[derived from HSE06, and from the study of self-trapping (r2SCAN+rVV10, with the carrier's self-interaction removed), with any spin-orbit correction] cubic Sb₄Si₃O₁₂ in I-43d, No. 220: calculated energy gap, corrected for any spin-orbit coupling, minus the depth of the self-trapped hole (STH) state measured from the VBM = 3.90 eV
[derived from HSE06, and from the study of self-trapping (r2SCAN, with the carrier's self-interaction removed), with any spin-orbit correction] monoclinic Al₃H₄F₅ in C2/c, No. 15: calculated energy gap, corrected for any spin-orbit coupling, minus the depth of the self-trapped hole (STH) state measured from the VBM = 2.10 eV